Simulation summary

formula & space group & case & functional & remark & result \\
\hline
reaction Mo((CH3)3CN)2Cl2(g) + 2/3 BH3(g) → Mo(s) + 2 CH3C(CH2)CH3(g) + 2/3 BCl3(g) + 2 H2(g) + N2(g) & - & - & optB88-vdW//rev-vdW-DF2 & this method missed its lab check, putting depositions too far uphill & ΔE_elec of reaction 1.49 eV; reaction free energy at 200 °C with each gas at 1 bar -1.69 eV; reaction free energy at 300 °C with each gas at 1 bar -2.25 eV; reaction free energy at 400 °C with each gas at 1 bar -2.81 eV \\
gas-phase dissociative ionization e⁻ + Rh(thd)(CO)2 → Rh(thd)(CO)⁺ + CO + 2 e⁻ & - & thd: 2,2,6,6-tetramethyl-3,5-heptanedionato & r²SCAN-D4//ωB97X-D3(BJ) & not checked against measurements & thermochemical threshold E_th(0 K) 9.77 eV \\
Cl adatom on freestanding monolayer 1T-ZrSe2 & - & - & HSE06 & depends on the cell's size; not checked against measurements & neutral defect formation energy referenced to Cl2 gas 0.27 eV \\
amorphous SiO2 with 4.1 OH per nm² & - & TaCl5 adsorbed, 1.45 nm² cell & transition-state theory on rev-vdW-DF2//r²SCAN+rVV10 & not checked against measurements; one patch of a glass that a learned potential made; the slab has a lower form & Arrhenius activation energy of molecular desorption at 250 °C 0.91 eV; log10(k_des/s⁻¹) for molecular desorption at 150 °C 6.7; log10(k_des/s⁻¹) for molecular desorption at 250 °C 8.9; log10(k_des/s⁻¹) for molecular desorption at 350 °C 10.3; log10(k_des/s⁻¹) for molecular desorption at 450 °C 11.2 \\
180° domain wall on (100) in polar orthorhombic (Pca21) ZrO2 & - & with the tetragonal pattern reversed and the polar layers in register, at -1% biaxial strain across the polar axis & PBEsol & not checked against measurements & domain wall formation energy (DWE) 190.9 mJ/m²; coherent wall-motion barrier per step with O passing through the cation plane 34.0 mJ/m²; ΔP across the domain wall (oxygen crossing the cation plane) 131.0 μC/cm2 \\
La2 Rh3 Si5 & #72 & unit cell chosen so that c < a < b & r²SCAN & - & lattice parameter a 10.020 Å; b 11.907 Å; c lattice constant 5.871 Å \\
Cu & Fm-3m & vanadium (V, which isn't a vacancy) on Cu's site & r²SCAN & the same calculation in PBEsol missed its lab check & Ω_rel 4.0 Å^3; slope of the defect formation energy versus biaxial strain in the (111) plane (tensile positive) -52 meV/%; strain derivative of the defect formation energy under uniaxial tension along [100] -7 meV/% \\
O_S defect in a free-standing 1T-HfS2 monolayer & - & - & rev-vdW-DF2 & not checked against measurements & formation energy for q = 0, chemical potentials from O2 gas and α-S -2.58 eV \\
O-deficient t-HfO2 (P42/nmc) with 3.12% of O sites vacant and uncompensated & - & Hf32O62 supercell in its lowest-energy orientation, clamped to the -2% biaxially strained (111) plane of the polar phase & LDA & not checked against measurements; the tetragonal cell is distorted, and is tetragonal only on average & mean high-frequency relative permittivity 5.49 \\
Si-on-Hf substitutional defect at a head-to-tail 90° domain wall parallel to (011) in polar o-phase (Pca21) HfO2 & - & (a,c,b) twin with b and c interchanged, q = 0, defect site (0.5, 0.5, 0) in the nonpolar reference cell, 1 defect per 74 Å² of DW, DW migration with each O staying inside its cation tetrahedron & HSE06 on r²SCAN+rVV10 geometries & not checked against measurements; the wall slides freely from some places; only estimated from the clean wall's barrier & overall migration barrier of the domain wall past the defect in the easier direction 1.060 eV; highest overall energy barrier for domain-wall motion past the defect in the harder direction 1.073 eV \\
GaAs & F-43m & Sn on Ga's site at the extrinsic stacking fault on (111), charge +1, relative to its site in the bulk on the polar fault's lower-energy side & PBEsol on rescaled r²SCAN geometries (VASP) & not checked against measurements; uncertain by about 0.005 eV from the potential step across the fault & relative defect energy ΔE at a cubic (k) site 1.2 Å from the fault mid-plane towards the anion-polar face -0.011 eV; relative energy of the site with local hexagonal stacking 2.0 Å from the fault midplane on the cation-face side -0.029 eV \\
zinc blende AlAs & - & Sn-on-As substitution, defect charge -1, carrier-phonon scattering not included & r²SCAN + T-matrix and Boltzmann transport & this method missed its lab check on dopants that give free carriers; the defect's scattering is probably a little low & critical defect concentration for a 10% drop in κ_L at 300 K 4.4e+18 per cm³; critical defect concentration for a 50% drop in κ_L at 300 K 6.8e+19 per cm³ \\
the Σ83 (992)[1-10] symmetric tilt grain boundary in bcc Ta & - & - & LAK + Landauer transport & the same calculation in r2SCAN missed its lab check; may depend on the cell's size & area-specific resistance 0.673 fΩ m²; mean probability of electron backscattering at the interface 52.3 %; Landauer conductance per unit area 0.7767 ×10¹⁵ S/m² \\
bimolecular oxidative-addition reaction between IrCl(CO)3(g) and NH3(g) producing IrH(NH2)Cl(CO)3(g) & - & - & transition-state theory with Eckart tunneling on CCSD(T)//ωB97X-D3(BJ) & the same calculation in ωB97M-V missed its lab check on rates; may be far slower at low pressure; its basis overbinds saddles with such heavy atoms, so the barrier is probably too low & log₁₀ of the rate coefficient in cm³ molecule⁻¹ s⁻¹ at 100 °C in the high-pressure limit -36.6; log₁₀ of the rate coefficient in cm³ molecule⁻¹ s⁻¹ at 200 °C in the high-pressure limit -31.8; log₁₀ of the rate coefficient in cm³ molecule⁻¹ s⁻¹ at 300 °C in the high-pressure limit -28.6; log₁₀ of the rate coefficient in cm³ molecule⁻¹ s⁻¹ at 400 °C in the high-pressure limit -26.3 \\
diamond cubic Si & - & defect pair of As on a lattice site and the C interstitial, ground-state configuration in each charge state & r²SCAN & - & minimum principal component of the elastic dipole tensor, charge state +1, Fermi level at the valence band maximum (positive for expansion) -3.9 eV; second-largest principal value of the elastic dipole tensor P_ij at q = +1 with the Fermi level at the valence band edge (positive sign for expansion) 5.8 eV; largest principal value of the elastic dipole tensor in charge state +1 with the Fermi level at the VBM (positive for lattice expansion) 16.7 eV \\
I atom elimination from CClBrI upon gas-phase electron capture to leave the CClBr⁻ anion & - & - & PBE0-D3(BJ)//ωB97X-D3(BJ) & not checked against measurements & thermochemical threshold E_th(0 K) 0.05 eV \\